Computed values

At the LC-ωPBE-D3(BJ)/SMD//B3LYP-D4 level, Si-O bond breaking by acid hydrolysis (H3O⁺, aqueous) in the Si(OH)3-OSi(OH)3 cluster model of SiO2 (with 4 extra explicit water molecules and 1 M etchant, via an associative route) (remark: this method missed its lab check; in ωB97M-V/SMD it lies below a neighboring minimum, so is no barrier from that side; a structure keeps a stray imaginary mode; probably too high, as the hydronium must stay beside the bond) shows a ΔG‡ for H transfer via TS3 measured from the separated reactants at 25 °C of 73.3 kJ mol⁻¹.

According to ωB97M-V/SMD//B3LYP-D4, the aqueous cleavage of the Si-Ge bond of Si(OSiH3)2(GeH3)-GeH3 (a cluster model of SiGe under its native oxide) by HF (with 3 extra explicit water molecules and 1 M etchant, via an associative route) (remark: this method missed its lab check; in ωB97M-V/SMD it lies below a neighboring minimum, so is no barrier from that side) has a ΔG‡ for H transfer via TS3 measured from the separated reactants at 25 °C of 27.6 kJ mol⁻¹.

At the ωB97M-V/C-PCM//B3LYP-D4 level, Si-N bond breaking by aqueous N(CH3)4⁺/OH⁻ etchant in the Si nitride model cluster Si(NH2)3-NHSiH3 (associative reaction path, 1 M etchant as a preformed complex, 3 added explicit waters) (remark: this method missed its lab check; in ωB97M-V/SMD it lies below a neighboring minimum, so is no barrier from that side) shows a ΔG‡ for H transfer via TS3 measured from the separated reactants at 25 °C of 75.4 kJ mol⁻¹ and a ΔG(TS4) vs. separated reactants (H transfer, 25 °C) of 80.2 kJ mol⁻¹.

According to LC-ωPBE-D3(BJ)/SMD//B3LYP-D4, acid hydrolysis of the Si–N bond in the silicon nitride cluster model Si(NH2)F2-NH2 by H3O⁺ in aqueous solution (with 3 extra explicit water molecules and 1 M etchant, via an associative route) (remark: this method missed its lab check; in ωB97M-V/SMD it lies below a neighboring minimum, so is no barrier from that side) has a ΔG‡ for H transfer via TS3 measured from the separated reactants at 25 °C of -33.4 kJ mol⁻¹.

According to LC-ωPBE-D3(BJ)/SMD//B3LYP-D4, Y silicate Y-O bond cleavage by H3PO4 (Y(OH)2(H2O)-OSi(OH)3 cluster, water as solvent) (3 additional explicit water molecules, 1 M etchant, pathway in which the metal first binds the incoming group) (remark: this method missed its lab check; in ωB97M-V/SMD it lies below a neighboring minimum, so is no barrier from that side; includes the metal's uptake of water; the metal may hold too few waters; forms with a further bridge, which can be much lower, were left out) has a Gibbs free energy of TS3 (Y-O bond cleavage) relative to the separated reactants at 25 °C of -104.6 kJ mol⁻¹.

At the ωB97M-V/SMD//B3LYP-D4 level, aqueous Si-N bond scission in Si(NH2)3-NHSi(OH)3 (a cluster representing silicon nitride) by HF in the presence of H3O⁺ (associative reaction path, 1 M etchant as a preformed complex, 3 added explicit waters) (remark: this method missed its lab check; in ωB97M-V/SMD it lies below a neighboring minimum, so is no barrier from that side) shows a ΔG‡ for H transfer via TS3 measured from the separated reactants at 25 °C of -81.6 kJ mol⁻¹, a ΔG(TS4) vs. separated reactants (H transfer, 25 °C) of -95.9 kJ mol⁻¹ and a Gibbs energy of the seventh transition state relative to the separated reactants (H transfer, 25 °C) of -135.7 kJ/mol.

According to r2SCAN-D4/SMD//B3LYP-D4, the aqueous cleavage of the Si-O bond of Si(OSiH3)F2-OSiH3 (a cluster model of SiO2) by water (helped by HF) (3 further explicit waters, etchant at 1 mol/L, associative path) (remark: this method missed its lab check; in ωB97M-V/SMD it lies below a neighboring minimum, so is no barrier from that side) has a ΔG‡ for H transfer via TS3 measured from the separated reactants at 25 °C of 50.2 kJ mol⁻¹.

At the ωB97M-V/C-PCM//B3LYP-D4 level, the aqueous cleavage of the Si-O bond of SiF2-O in the ring SiF2O(SiH2O)3 (a cluster model of SiO2) by HF2⁻ (3 further explicit waters, etchant at 1 mol/L, associative path) (remark: this method missed its lab check; in ωB97M-V/SMD it lies below a neighboring minimum, so is no barrier from that side) shows a ΔG‡ for H transfer via TS3 measured from the separated reactants at 25 °C of -9.5 kJ mol⁻¹.

At the r2SCAN-D4/SMD//B3LYP-D4 level, the aqueous cleavage of the Si-Si bond of Si(OH)2F-SiH3 (a cluster model of silicon) by HF2⁻ (3 further explicit waters, etchant at 1 mol/L, associative path) (remark: this method missed its lab check; in ωB97M-V/SMD it lies below a neighboring minimum, so is no barrier from that side) shows a ΔG‡ for H transfer via TS3 measured from the separated reactants at 25 °C of 21.0 kJ mol⁻¹.

According to ωB97M-V/C-PCM//B3LYP-D4, the aqueous cleavage of the Si-N bond of SiF3-NHSiH3 (a cluster model of silicon nitride) by OH⁻ (3 further explicit waters, etchant at 1 mol/L, associative path) (remark: this method missed its lab check; in ωB97M-V/SMD it lies below a neighboring minimum, so is no barrier from that side) has a ΔG‡ for H transfer via TS3 measured from the separated reactants at 25 °C of -27.1 kJ mol⁻¹.

According to LC-ωPBE-D3(BJ)/SMD//B3LYP-D4, the aqueous Si-Si cleavage reaction between HF and the Si(SiH3)F2-SiH3 cluster model of silicon (with 6 extra explicit water molecules and 1 M etchant, via an associative route) (remark: this method missed its lab check; in ωB97M-V/SMD it lies below a neighboring minimum, so is no barrier from that side) has a free energy of the third transition state (2 hydrogen transfers) relative to the isolated reactants at 25 °C of 76.4 kJ mol⁻¹.

According to LC-ωPBE-D3(BJ)/SMD//B3LYP-D4, the aqueous cleavage of the Ge-O bond of GeH(GeH3)2-OH (a cluster model of germanium) by HF2⁻ (with 3 extra explicit water molecules and 1 M etchant, via an associative route) (remark: this method missed its lab check; no saddle was found, so a constrained structure stands in for it) has a Gibbs free energy of TS3 (Ge-O bond cleavage) relative to the separated reactants at 25 °C of 29.2 kJ mol⁻¹.

At the r2SCAN-D4/SMD//B3LYP-D4 level, the aqueous cleavage of the Ga-O bond of Ga(OH)2(H2O)-OIn(OH)2(H2O) (a cluster model of an oxide of In, Ga, Zn or Sn, such as IGZO or ITO) by HF2⁻ (3 additional explicit water molecules, 1 M etchant, pathway in which the metal first binds the incoming group) (remark: this method missed its lab check; no saddle was found, so a constrained structure stands in for it; includes the metal's uptake of water; the metal may hold too few waters; forms with a further bridge, which can be much lower, were left out) shows a Gibbs free energy of TS3 (Ga-O bond cleavage) relative to the separated reactants at 25 °C of -43.2 kJ mol⁻¹.

At the ωB97M-V/SMD//B3LYP-D4 level, Ge–O bond cleavage in GeF3-OSiH3 (a cluster model of SiGe oxide) by HF and H3O⁺ in aqueous solution (associative reaction path, 1 M etchant as a preformed complex, 3 added explicit waters) (remark: this method missed its lab check; in ωB97M-V/SMD it lies below a neighboring minimum, so is no barrier from that side) shows a ΔG‡ for H transfer via TS3 measured from the separated reactants at 25 °C of -28.9 kJ mol⁻¹.

At the PBE0-D3(BJ)/SMD//B3LYP-D4 level, the aqueous cleavage of the Si-O bond of SiF3-OSi(CH3)3 (a cluster model of a silylated oxide or low-k film) by H3PO4 (with 3 extra explicit water molecules and 1 M etchant, via an associative route) (remark: this method missed its lab check; in ωB97M-V/SMD it lies below a neighboring minimum, so is no barrier from that side) shows a ΔG‡ for H transfer via TS3 measured from the separated reactants at 25 °C of 28.9 kJ mol⁻¹.

According to PBE0-D3(BJ)/SMD//B3LYP-D4, the aqueous cleavage of the Si-O bond of SiF3-OAs(OH)2 (a cluster model of arsenic-doped oxide) by HF (3 further explicit waters, etchant at 1 mol/L, associative path) (remark: this method missed its lab check; in ωB97M-V/SMD it lies below a neighboring minimum, so is no barrier from that side) has a ΔG‡ for H transfer via TS3 measured from the separated reactants at 25 °C of 7.7 kJ mol⁻¹ and a ΔG(TS4) vs. separated reactants (H transfer, 25 °C) of 7.7 kJ mol⁻¹.

According to ωB97M-V/SMD//B3LYP-D4, Ga–As bond cleavage in Ga(OH)2(H2O)-AsH2 (a cluster model of GaAs) by H3PO4 in aqueous solution (2 additional explicit water molecules, 1 M etchant, pathway in which the metal first binds the incoming group) (remark: this method missed its lab check; in ωB97M-V/SMD it lies below a neighboring minimum, so is no barrier from that side; includes the metal's uptake of water; the metal may hold too few waters) has a Gibbs free energy of TS3 (Ga-As bond cleavage) relative to the separated reactants at 25 °C of -10.9 kJ mol⁻¹.

According to DLPNO-CCSD(T)/CBS//B3LYP-D4 plus ωB97M-V/SMD solvation, the aqueous cleavage of the Ga-P bond of Ga(OH)2(H2O)-PH2 (a cluster model of GaP) by HBr (3 further explicit waters, etchant at 1 mol/L, its parts already together, a path on which the metal first binds the new group) (remark: this method missed its lab check; in ωB97M-V/SMD it lies below a neighboring minimum, so is no barrier from that side; includes the metal's uptake of water; the metal may hold too few waters) has a Gibbs free energy of TS3 (Ga-P bond cleavage) relative to the separated reactants at 25 °C of -27.5 kJ mol⁻¹.

According to ωB97M-V/SMD//B3LYP-D4, the aqueous cleavage of the Si-O bond of Si(OH)F2-OSi(OH)3 (a cluster model of SiO2) by HF (3 further explicit waters, etchant at 1 mol/L, associative path) (remark: this method missed its lab check; in ωB97M-V/SMD it lies below a neighboring minimum, so is no barrier from that side) has a Gibbs free energy of TS3 (Si-O bond cleavage) relative to the separated reactants at 25 °C of 24.1 kJ mol⁻¹.

According to LC-ωPBE-D3(BJ)/SMD//B3LYP-D4, the aqueous cleavage of the Si-O bond of Si(OH)F2-OSiH3 (a cluster model of SiO2) by HF2⁻ (6 further explicit waters, etchant at 1 mol/L, associative path) (remark: this method missed its lab check; in ωB97M-V/SMD it lies below a neighboring minimum, so is no barrier from that side) has a ΔG‡ for H transfer via TS3 measured from the separated reactants at 25 °C of -5.8 kJ mol⁻¹.

According to r2SCAN-D4/SMD//B3LYP-D4, the aqueous cleavage of the Si-O bond of Si(OPO(OH)2)(OSiH3)2-OSiH3 (a cluster model of SiO2) by water (helped by H3PO4) (with 3 extra explicit water molecules and 1 M etchant, via an associative route) (remark: this method missed its lab check; in ωB97M-V/SMD it lies below a neighboring minimum, so is no barrier from that side) has a Gibbs free energy of TS3 (Si-O bond cleavage) relative to the separated reactants at 25 °C of 30.4 kJ mol⁻¹.

At the r2SCAN-D4/SMD//B3LYP-D4 level, the reaction of the H2PO4⁻ anion with TaO(OH)2–OTaO(OH)2 (model compound for Ta2O5) that cleaves the Ta–O linkage in water (3 additional explicit water molecules, 1 M etchant, pathway in which the metal first binds the incoming group) (remark: this method missed its lab check; in ωB97M-V/SMD it lies below a neighboring minimum, so is no barrier from that side; includes the metal's uptake of water; the metal may hold too few waters; forms with a further bridge, which can be much lower, were left out) shows a Gibbs free energy of TS3 (Ta-O bond cleavage) relative to the separated reactants at 25 °C of -47.4 kJ mol⁻¹.

According to ωB97M-V/SMD//B3LYP-D4, aqueous-phase Si–H scission by OH⁻ in the SiH(SiH3)2-H cluster model of Si (with 2 extra explicit water molecules and 1 M etchant, via an associative route) (remark: this method missed its lab check; in ωB97M-V/SMD it lies below a neighboring minimum, so is no barrier from that side) has a ΔG‡ for H transfer via TS3 measured from the separated reactants at 25 °C of 46.7 kJ mol⁻¹.

At the r2SCAN-D4/SMD//B3LYP-D4 level, the aqueous cleavage of the Si-O bond of SiF3-OSi(OH)2F (a cluster model of SiO2) by water (3 further explicit waters, in pure water, associative path) (remark: this method missed its lab check; in ωB97M-V/SMD it lies below a neighboring minimum, so is no barrier from that side) shows a ΔG‡ for H transfer via TS3 measured from the separated reactants at 25 °C of 10.1 kJ mol⁻¹.